DFT results

According to r2SCANh, ZnB2P2S [Cc, #9] has a magnetization M of 0.0 μB/atom. According to r²SCAN, AcNi2Sn2 [C2/m] has a magnetization M of 0.0 μB/atom. At the PBE level, Sr2Rh5B4 [Fmmm] shows a magnetization M of 0.0 μB/atom. At the r²SCAN level, BPO4 [I-43d] shows a magnetization M of 0.0 μB/atom. According to r²SCAN, LiOsSn4 [I4/mcm, #140] has a magnetization M of 0.0 μB/atom. According to r²SCAN, Sr2BC2N2(CN) [P1, #1] has a magnetization M of 0.0 μB/atom. According to r²SCAN, Rb4CoO2F3 [Cmmm, #65] has a magnetization M of 0.0 μB/atom. At the r²SCAN level, MnVF6 [P21/c] shows a magnetization M of 0.8 μB/atom. According to r²SCAN, KNaCr2O4 [Imma, #74] has a magnetization M of 0.8 μB/atom. At the r²SCAN level, AgCuF6 [P312, #149] shows a magnetization M of 0.0 μB/atom. According to r²SCAN, YbSbO4 [P2/c] has a magnetization M of 0.0 μB/atom. According to r²SCAN, FeRhIr [I4mm, #107] has a magnetization M of 0.0 μB/atom. At the r2SCAN+rVV10 level, Ta3C2 [R-3m, #166] shows a magnetization M of 0.0 μB/atom. At the r2SCAN+rVV10 level, Cs2Tl3I5Br2 [Amm2, #38] shows a magnetization M of 0.0 μB/atom. At the PBE level, LaGeI [P-3m1] shows a magnetization M of 0.0 μB/atom. At the PBEsol level, HfTi4In5 [P4/m, #83] shows a magnetization M of 0.0 μB/atom. At the r2SCAN+rVV10 level, Ti3O4F4 [P-4m2, #115] shows a magnetization M of 0.0 μB/atom. According to r2SCAN+D4, P2S8 [C222_1, #20] has a magnetization M of 0.0 μB/atom. At the PBE level, Mg3Ta6O11 [P-3m1] shows a magnetization M of 0.0 μB/atom. At the r²SCAN level, Zn2Mn3OsO8 [R-3m, #166] shows a magnetization M of 0.8 μB/atom. At the r2SCAN+rVV10 level, RbBiO2 [C2/c, #15] shows a magnetization M of 0.0 μB/atom. According to r²SCAN, MgSnP2 [P4_12_12, #92] has a magnetization M of 0.0 μB/atom. According to rev-vdW-DF2, Ag2Sr3O4Br2 [I4/mmm, #139] has a magnetization M of 0.0 μB/atom. At the PBE level, Rb2CuTaSe4 [Fddd, #70] shows a magnetization M of 0.0 μB/atom. At the r2SCAN+rVV10 level, CaHgI3 [P-31m] shows a magnetization M of 0.0 μB/atom. According to r²SCAN, LiMn2TeO6 [Pnn2] has a magnetization M of 0.0 μB/atom. At the r²SCAN level, Mg2FeAl3S8 [Imm2] shows a magnetization M of 0.0 μB/atom. According to optB86b-vdW, Pt2SeI2 [I-4m2, #119] has a magnetization M of 0.0 μB/atom. According to r²SCAN, Pd5PtBi4 [Pmm2, #25] has a magnetization M of 0.0 μB/atom. According to r²SCAN, LiCaN [P-62m, #189] has a magnetization M of 0.0 μB/atom. At the r2SCAN+rVV10 level, SrFe2OS2 [Pmmn, #59] shows a magnetization M of 0.0 μB/atom. At the PBE level, CrHSeS [I4_1md, #109] shows a magnetization M of 0.8 μB/atom.